Within binary-encounter-Bethe (BEB) theory on G0W0 levels//ωB97X-D3(BJ), gaseous Ir(C5Me5)(cod) (name: (1,5-cyclooctadiene)(pentamethylcyclopentadienyl)iridium) (remark: not checked against measurements) is found to have a total electron-impact ionization cross section at 8 eV of 0.596 Å², a total electron-impact ionization cross section at 10 eV of 2.80 Å², a total electron-impact ionization cross section at 12 eV of 5.80 Å², a total electron-impact ionization cross section at 15 eV of 12.5 Å², a total electron-impact ionization cross section at 20 eV of 25.4 Å² and a total electron-impact ionization cross section at 30 eV of 43.2 Å².
N on O's site next to Na on Zn's site in wurtzite ZnO in P63mc (in its lowest form at each charge) was studied in DD-r2SCAN (remark: not checked against measurements), where its lowest principal value of the elastic dipole (positive if it expands the crystal) (charge -1, Fermi level at the valence band top) equals 4.7 eV, its middle principal value of the elastic dipole (positive if it expands the crystal) (charge -1, Fermi level at the valence band top) equals 7.0 eV and its highest principal value of the elastic dipole (positive if it expands the crystal) (charge -1, Fermi level at the valence band top) equals 7.0 eV.
A C atom (in C2H6Al; bonded to 3 H and Al; one of 2 alike) of the adsorbed product of the step S-H* + AlMe3 → S-AlMe2* + CH4 on zinc-blende ZnS(110), with one H2S for each top Zn, a third of them split into SH and H (coverage 0.82 per nm²) was studied in PBEsol ΔSCF on r2SCAN+rVV10 geometries (remark: not checked against measurements; the surface is metastable, as it has a lower form; the product may have lower forms), where its core-level C 1s binding-energy shift (relative to C bonded to 3 H and Al in gaseous AlMe3) equals -1.39 eV.
Within r2SCAN+rVV10, lanthanum- and silicon-doped Pca2_1 HfO2 with the two dopants on 12.5% and 6.25% of the cation sites respectively and 3.12% of the O sites vacant for charge compensation (σ = 0, single SQS configuration, Hf26La4Si2O62) (remark: not checked against measurements) is found to have a Hill bulk modulus of 189 GPa and a Hill shear modulus of 68 GPa.
Within LDA on r2SCAN+rVV10 geometries, a shorted capacitor of tetragonal (P4mm) PbZr0.5Ti0.5O3 (001) between Al(001) electrodes (16 cation planes thick, ending in (Zr,Ti)O2 below and PbO above, ordered alloy, fcc Al strained to fit the film, abrupt single-domain model, at the bottom electrode) (remark: the same calculation in r2SCAN+rVV10 missed its lab check; an electrode reconstructed; carriers spilled into the film in r2SCAN+rVV10, so barriers and fields reflect a pinned band edge, not the interface; includes any change in the interface's bonding) is found to have a change in the electron barrier on polarization switching (pointing away from the electrode minus toward it) of -0.60 eV.
Within r²SCAN, an O atom (bonded to 1 Ga and 2 Zn; 3.03 Å from the defect) at an O vacancy holding two H (charge 0; as two H on metals; the missing O was bonded to 1 Ga and 3 Zn; nearest metals Zn at 2.0 Å, Ga at 2.2 Å, Zn at 2.3 Å, Zn at 2.3 Å and Ga at 3.3 Å) in amorphous Ga-Zn oxide (Ga:Zn = 1:2) (remark: such values missed their lab check; a learned potential made the glass) is found to have a quadrupole coupling C_Q of ¹⁷O of 5.59 MHz and a field-gradient asymmetry η of 0.11.
Mn_i in germanium (at the measured lattice, charge +1, spin 2, about C3v symmetry, nucleus: Mn with 10 Ge at 2.46 to 2.89 Å, part of the defect and with the most spin) was studied in PBEsol on HSE06 geometries (remark: not checked against measurements), where its quadrupole coupling eQVzz/h of ⁵⁵Mn equals -33.6 MHz.
The (W_Hf + Sn_Hf) complex in m-hafnium(IV) oxide (charge 0, spin 1, about C1 symmetry, nucleus: O with 1 W at 2.02 Å and 2 Hf at 2.06 to 2.15 Å, 2.02 Å from the atom with the most spin) was studied in HSE06, where its isotropic ¹⁷O hyperfine coupling a equals -0.92 MHz, its axial ¹⁷O hyperfine coupling b (A∥ = a + 2b) equals -2.26 MHz, its quadrupole coupling eQVzz/h of ¹⁷O equals -2.37 MHz, its field-gradient asymmetry η equals 0.74, its net spin on the atom (in its Voronoi cell) equals 0.056 electrons and its net p spin on the atom (in its PAW sphere) equals 0.014 electrons.
Within r2SCAN ΔSCF on r2SCAN+rVV10 geometries, a Ta atom (in Cl4Ta; bonded to 4 Cl, and to Ta of the surface) of the adsorbed product of the step TaCl5 → TaCl4* + Cl* on adsorbate-free Ta (110) facet (adsorbed at an areal density of 0.81/nm²) (remark: not checked against measurements; the product may have lower forms; less sure for a transition metal in a compound) is found to have a core-level Ta 4f7/2 binding-energy shift (relative to Ta bonded to 5 Cl in gaseous TaCl5, after adding the adsorbate-free surface's work function) of -5.77 eV, an initial-state part of the Ta 4f7/2 shift (relative to Ta bonded to 5 Cl in gaseous TaCl5, after adding the adsorbate-free surface's work function) of -2.38 eV and a final-state (screening) part of the Ta 4f7/2 shift (relative to Ta bonded to 5 Cl in gaseous TaCl5, after adding the adsorbate-free surface's work function) of -3.39 eV.
solid Pt(C10H5F7NO)2 (C10H5F7NO has SMILES [O-]C(=Cc1ccccn1)C(F)(F)C(F)(F)C(F)(F)F) (P21/c molecular solid, 2 f.u. in each primitive cell, hypothetical packing borrowed from the analogous palladium compound) was studied in rev-vdW-DF2 (remark: this method missed its lab check on differences between like compounds; probably too high, as the crystal has no thermal expansion or disorder; a very soft mode may overstate the entropy and pressure), where its sublimation entropy at 298 K and 1 bar equals 260 J/(mol K).
Within r2SCAN+rVV10, V_O defect in the interface region of a-Al2O3 on a-SiO2 (0.9 Å into the amorphous SiO2 from interface 1, total charge 0, reaction: Si-Si + H2O → Si-OH + H-Si) (remark: one path at one site in one model; an end point may not be fully relaxed; more than one step, with one saddle converged; the path dips below its end; the products have a lower arrangement; not checked against measurements) is found to have a reverse barrier of 1.22 eV.
An O atom (neighbours Ga at 1.94 Å (which has 5 O), In at 2.12 Å (6 O), Ga at 2.14 Å (5 O), In at 2.25 Å (5 O); 3.74 Å from the defect) at an O vacancy holding one H (charge +1; as H on metal; the missing O was bonded to 1 In and 2 Ga; nearest metals Ga at 1.8 Å, In at 2.2 Å, Ga at 2.5 Å, Ga at 3.4 Å and Ga at 3.8 Å) in amorphous In-Ga-Zn oxide (In:Ga:Zn = 2:3:1) was studied in LAK on r2SCAN geometries (remark: such values missed their lab check; a learned potential made the glass; the sign means little, as η is near 1), where its quadrupole coupling C_Q of ¹⁷O equals -2.36 MHz and its field-gradient asymmetry η equals 0.92.
Within ωB97M-V/SMD//B3LYP-D4, the second transition state in the aqueous oxidation of the Si-Si bond of Si(SiH3)3-SiH3 (a cluster model of silicon) by peracetic acid with HF (3 further explicit waters, etchant at 1 mol/L, its parts already together, multistep oxidation; at this point: Si-O forms, Si-Si breaks, O-O breaks and H transfer) is found to have a Si-Si Wiberg bond order (bond to the leaving group) of 0.77, an intrinsic atomic orbital charge on the central Si of -0.20 e, an intrinsic atomic orbital charge on the leaving Si of 0.64 e and a Si-O Wiberg bond order (forming bond) of 0.12.
A metal with a share of the trapped electrons at an O vacancy holding one H (charge -1; with two electrons trapped on metals) in InGaZnO4 (amorphous, quench rate = 3 K/ps) was studied in HSE06 ΔSCF on r2SCAN geometries (remark: not checked against measurements; a learned potential made the glass; some sites may ionize in a larger cell; some sites include a lasting rearrangement of the glass; most sites are probably less stable than at charge +1), where its scatter (1σ) of the core-level Ga 2p binding-energy shift (over 24 sites where that is Ga) equals 0.25 eV and its scatter (1σ) of the core-level In 3d binding-energy shift (over 23 sites where that is In) equals 0.23 eV.
Within r2SCAN+rVV10, an antiparallel bilayer of GaSe-type InS on ZrSe2 in AbC BaaB stacking (sites lettered from the bottom, anions in capitals, strained to a common lattice) (remark: not checked against measurements) is found to have an energy relative to AbC AccA stacking of 12.49 meV per unit cell, an interlayer spacing between the facing atomic planes of 3.131 Å, an electrostatic potential step (vacuum above minus below) of -54.2 mV, an interlayer shear mode of rigid layers of 12.5 cm-1, an interlayer breathing mode of rigid layers of 27.8 cm-1 and an electron transfer from the lower layer to the upper of 1.57 ×10¹² cm⁻².
Within r2SCAN-D4/SMD//B3LYP-D4, the aqueous cleavage of the Si-O bond of SiF-O at a corner of the prism Si6O9, on the edge between its two triangles, whose other corners bear H (a cluster model of SiO2) by acid hydrolysis with H3O⁺ (3 further explicit waters, etchant at 1 mol/L, associative path) (remark: this method missed its lab check; a structure keeps a stray imaginary mode; probably too high, as the hydronium must stay beside the bond) is found to have a Gibbs energy barrier at 25 °C (largest rise from the reactants or any minimum reached first) of 102.0 kJ/mol and a log10 of the Eyring rate per bond in s⁻¹ (25 °C, 1 mol/L of etchant) of -5.1.
Within B2GP-PLYP-D3(BJ)//ωB97X-D3(BJ), the gas-phase dissociation CrO2(NEtMe)2 → CrO2(NEtMe) + NEtMe (remark: not checked against measurements; the double hybrid and the other functionals disagree; spin-contaminated) is found to have a bond dissociation energy at 0 K of 4.44 eV.
Sn diffusion along the coincidence interface of Cu(111) with Ta-terminated trigonal Ta2N(0001) (13:9 surface unit cells, twist angle 13.9°, in-plane strain in Ta2N of -1.2% and -1.2%) was studied in PBEsol (remark: the same calculation in r2SCAN missed its lab check; an idealized interface), where its energy of the substitutional Sn above the most stable state of Sn there equals 0.00 eV and its energy of the pair of substitutional Sn and a vacancy on Cu sites above the most stable state of Sn there equals 0.29 eV.
Within HSE06-D3(BJ)//r2SCAN+rVV10, the etch step SOCl2(g) → Cl (on 2 La) + SOCl (on 1 La and 1 O), with the surface's La-O formed (SOCl2 breaking its S-Cl bond) on h-La2O3(0001), bare (1.20 nm² supercell) (remark: not checked against measurements; a barrierless path may exist; the path starts from an adduct; the saddle covers only a later part of the step) is found to have an activation barrier (from the adsorbed state) of 0.03 eV and a transition-state energy (relative to the separated reactants) of -1.13 eV.
Within PBEsol + Landauer transport, the Ni-doped Σ7 (321)[-111] symmetric tilt grain boundary of fcc Rh (Rh-site substitution, solute areal density 1.23 nm⁻²) (remark: the same calculation in r2SCAN missed its lab check on pure metals' clean boundaries; what a magnetic solute adds depends strongly on the functional; the functionals differ on the solute's moment; may not be converged; its magnetic state is unsure) is found to have a specific resistance added to the clean boundary's of -0.012 fΩ m², a specific resistance of 0.495 fΩ m², a mean electron reflection probability of 53.2 % and a Landauer conductance per area of 1.074 ×10¹⁵ S/m².
The reaction Nb-O + HCl → Nb-Cl + H-O of one molecule with one Nb-O bond in Nb2O5 with an amorphous structure (in the product state after cleavage of one typical Nb–O bond (length 1.94 Å, Nb–O–Nb angle 166°, Nb center bound to 7 O, departing O to 2 Nb)) was studied in r2SCAN+rVV10 (remark: a learned potential made the glass; other bonds change too; the molecule falls apart with no barrier; the attacked bond doesn't fully break), where its Bader charge of the attacked Nb equals 2.80 e, its Bader charge of the leaving O equals -1.25 e, its Bader charge of the molecule's Cl equals -0.57 e and its Bader charge of the transferred H equals 0.65 e.
An O atom (bonded to 3 Hf at 1.99 to 2.61 Å and 1 Ag at 2.35 Å; bonded to the added Ag; 1.2 Å into the amorphous HfO2 from the interface) at interstitial Ag (charge +1; 0.5 Å into the amorphous In3GaZn2O8 from the interface) in a stack of HfO2 on In3GaZn2O8 (both amorphous) was studied in PBEsol ΔSCF on HSE06 geometries (remark: atoms' shifts narrowly missed their lab check; one small model of the interface; includes a wider rearrangement of the stack; atoms move off their sites), where its core-level O 1s binding-energy shift (relative to the mean line inside the amorphous HfO2 without the defect) equals 0.13 eV, its initial-state part of the O 1s shift (relative to the mean line inside the amorphous HfO2 without the defect) equals 0.40 eV and its final-state (screening) part of the O 1s shift (relative to the mean line inside the amorphous HfO2 without the defect) equals -0.27 eV.
Within r2SCAN on HSE06 geometries, the (Ti_Zr + Hf_Zr) complex in baddeleyite (zirconium(IV) oxide) (charge -2, spin 1, about C1 symmetry, nucleus: Ti with 7 O at 2.15 to 2.34 Å, part of the defect and with the most spin) (remark: transition-metal guests' couplings missed their lab check; much of the isotropic part may be the PAW potential's error; the orbital term is left out, and may be large; in a test radical the isotropic part was over 25% off the all-electron value) is found to have an isotropic ⁴⁷Ti hyperfine coupling a of 18.8 MHz.
Within ωB97M-V/SMD//B3LYP-D4, the first intermediate in the aqueous cleavage of the Si-O bond of SiF3-OHf(OH)3 (a cluster model of a silicate of Hf) by HF (3 further explicit waters, etchant at 1 mol/L, associative path; at this point: adduct) is found to have a Si-O Wiberg bond order (bond to the leaving group) of 0.76, an intrinsic atomic orbital charge on the central Si of 2.03 e and an intrinsic atomic orbital charge on the leaving O of -0.94 e.